Calculated properties

| crystal | symmetry | case | functional | remark | result |
|---|---|---|---|---|---|
| Bi2SbTe3 | P-3m1 | - | rev-vdW-DF2 | - | E_f -0.19 eV atom⁻¹ |
| Cs3MoO3H3 | R3 | ε_[1-100] = +2%, uniaxial | HSE06 | doubtful: the cell's symmetry or starting geometry may have kept it from a lower structure | CBM effective mass 0.98 m0 |